formula & system & theory & remark & log10(k/s⁻¹) from the adsorbed state at 250 °C \\
\hline
dried amorphous SiO₂ surface exposing strained Si sites (free OH density 1.4 nm⁻²) & reaction [C6H5N]H* + Hf(NMe2)4 → [C6H5N]Hf(NMe2)3* + HNMe2 (Hf(NMe2)4 = tetrakis(dimethylamido)hafnium) at a full inhibitor layer of aniline (bound by aniline → C6H6N* + H*; 1.4 per nm²), 1.45 nm² cell, gas at 10 Pa & transition-state theory on r2SCAN+rVV10 & not checked against measurements; a higher saddle may lie on the way; an unconfirmed saddle; one patch of a glass that a learned potential made; the slab has a lower form; with estimated vibrations & -1.9 \\
a-HfO₂ with a surface OH coverage of 6.7 per nm² & reaction HfCl4 → HfCl3* + Cl* at a full inhibitor layer of 1-hexyne (bound by BuCCH + OH* → C6H9* + H2O; 5.0 per nm²), less one molecule per cell,, 1.19 nm² cell, gas at 10 Pa & transition-state theory on HSE06-D3(BJ)//r2SCAN+rVV10 & not checked against measurements; from a constrained structure, not a true saddle; one patch of a glass that a learned potential made; the top may be a constrained point on the way into the layer; with estimated vibrations & 8.5 \\
bare Ru(0001) & reaction [C5HF6O2]* + Ru(tmm)(CO)3 → [C5HF6O2]Ru(tmm)(CO)2* + CO (Ru(tmm)(CO)3 = tricarbonyl(trimethylenemethane)ruthenium) at a full inhibitor layer of hexafluoroacetylacetone (enol) (bound by Hhfac → C5HO2F6* + ½ H2; 2.5 per nm²), 1.57 nm² cell, gas at 10 Pa & transition-state theory on optB88-vdW//r2SCAN+rVV10 & not checked against measurements; from a constrained structure, not a true saddle; with estimated vibrations & -12.5 \\
bare Cu(100) & reaction Hf(NMe2)4 → Hf(NMe2)3* + NMe2* (Hf(NMe2)4 = tetrakis(dimethylamido)hafnium) at a full inhibitor layer of butanethiol (bound by BuSH → C4H9S* + ½ H2; 5.9 per nm²), less one molecule per cell,, 1.01 nm² cell, gas at 10 Pa & transition-state theory on optB88-vdW//r2SCAN+rVV10 & not checked against measurements; a surface atom is drawn up, over an unknown barrier; from a constrained structure, not a true saddle; its electronic state is in doubt; the reference layer relaxed to a lower form; with estimated vibrations & -29.0 \\